Task: estimate the r²SCAN+rVV10 result for the reaction AlCl3 → AlCl2* + Cl* (dissociative adsorption) on unpassivated Ge(100) p(2×2) surface with buckled dimers (surface supercell of 1.28 nm²) (remark: the saddle may be that of another motion).
Answer: R(Al-Ge) in the transition-state geometry, new bond 2.42 Å, R(Cl-Ge) in the transition-state geometry, new bond 2.21 Å, R(Al-Cl) in the transition-state geometry, bond broken 4.04 Å and lower bound on the imaginary mode frequency at the first-order saddle point 16 cm^-1